At the rVV10 level, an ultrathin sheet of iridium tin selenide IrSnSe4 [C2/m, monoclinic] (1 layer) shows a density of states within about 0.2 eV of the Fermi energy of 0.886 states/eV per atom.

According to r²SCAN, a neutral Ca-on-Ba antisite in Ba4Sr4Ca5 [P-1] (26-atom cell) has a density of states within about 0.4 eV of the Fermi energy of 1.345 states/eV per atom.

According to SCAN+rVV10, a neutral Au-on-Ag antisite defect (AuAg) in Au-Ag compound Au3Ag [Pmm2, orthorhombic] (32-atom cell) has a reflectance (589 nm) of 69.82 %, a n(589 nm) of 1.033, an extinction coefficient κ (λ = 589 nm) of 3.091, a n(193 nm) of 1.440 and an extinction coefficient κ (λ = 193 nm) of 1.336.

According to HSE06, a (110) slab of Zr-Co-Ni-Sn compound ZrCoNiSn [F-43m, cubic] (6.6 Å film) has a work function Φ of 3.83 eV.

At the LDA level, a (001) slab of Sc3GeTe2 [Fddd, orthorhombic] (12.0 Å film) shows a computed bandgap energy of 0.00 eV.

According to r²SCAN, a neutral Pt vacancy in PtNiAl2 [I-4m2] (36-atom cell) has a density of states within about 0.4 eV of the Fermi energy of 0.265 states/eV per atom.

According to PBEsol, a (100) slab of rutile IrO2 (4.5 Å film) has a density of states within about 0.2 eV of the Fermi energy of 0.935 states/eV per atom.

According to PBEsol, the (110) surface of Au3Sn2Bi2 [C2/m] (4.0 Å film) has a work function Φ of 4.21 eV.